With DFT-HSE06, we obtain for monoclinic Cu7Ba5K7O12 [Cm] (temperature: 300) a largest eigenvalue of the κl tensor at 300 K (HSE06 + BTE) of 1.53 W m⁻¹ K⁻¹, an isotopically pure mean κL at 300 K (HSE06, BTE) of 1.47 W m⁻¹ K⁻¹, a HSE06-BTE ratio of four-phonon to total scattering for heat-conducting modes at T = 300 K of 8.8 %, a cutoff MFP giving half of the total lattice thermal conductivity at 300 K by the BTE with the HSE06 hybrid functional of 34.8 nm, a κ_lat (a axis, 300 K, HSE06 BTE) of 1.37 W m⁻¹ K⁻¹ and a lattice thermal conductivity along the b axis at 300 K from the Boltzmann transport equation with HSE06 of 1.53 W m⁻¹ K⁻¹.

Calculations on the (010) face of monoclinic ZnK4SeS2 [P21/c] with DFT-r2SCAN (remark: perhaps lowered by a distortion) yield a γ_surf of 0.21 J/m2.

With r²SCAN+rVV10, we obtain for Ca5IBr4F5 [P4/n] a volume per atom of 21.0 A^3/atom.

Calculations on orthorhombic Pt3MnO8 [Pmc21] with DFT-HSE06 yield a computed VBM–CBM gap of 2.26 eV.

With DFT-r2SCAN, we obtain for cubic GaLi2Na [Fm-3m] a G of 13 GPa and an elastic modulus of 33 GPa.

Calculations on rhombohedral SnCu4 [R-3m] with r²SCAN+rVV10 yield an E_f of 0.05 eV/atom.

Calculations on rhombohedral Al2V2C [R-3m] with DFT-r2SCAN yield a total magnetic moment per atom of 0.00 μB per atom.

With DFT-r2SCAN, we obtain for tetragonal Nb3ZrBa5O13 [I4mm] a volume per atom of 14.8 A^3/atom.

With DFT-r2SCAN, we obtain for LaCuZnP2 [P2/m] a total magnetic moment per atom of 0.00 μB per atom.

Calculations on tetragonal TiPt2O6 [P42/mnm] with r²SCAN+U, quasi-harmonic to first order yield a r2SCAN+U mean linear CTE at 300 K of 3.3 ppm/°C, a r²SCAN+U average coefficient of linear thermal expansion between 300 and 1000 K of 4.7 ppm/°C, an average Grüneisen parameter at 300 K (r2SCAN+U) of 0.88 and an αK_T at 300 K from r²SCAN+U of 2.42 MPa/K.

With HSE06+D3, we obtain for trigonal Mg2GeS3 [P-3m1] a total magnetic moment per atom of 0.00 μB per atom.

With DFT-r2SCAN, we obtain for hexagonal Al5BePdRh [P-6m2] (spin-orbit: if heavy) an electrical resistivity due to phonon scattering at 300 K in the direction of highest conductivity (r²SCAN plus any spin-orbit coupling correction) of 11.05 μΩ-cm, a resistivity along the most resistive direction divided by that along the least resistive (r²SCAN, any spin-orbit correction included) of 1.53, a Ziman resistivity ρe-ph at T = 77 K (r²SCAN plus SOC correction, if any) of 1.71 μΩ-cm, a d ln ρe-ph/dT at T = 300 K (r2SCAN, SOC-corrected where applicable) of 0.384 % per K, an electron transport relaxation time τtr at 300 K (Drude model, r2SCAN, incl. any SOC correction) of 19.2 fs and a r2SCAN plasma frequency of 4.51 eV.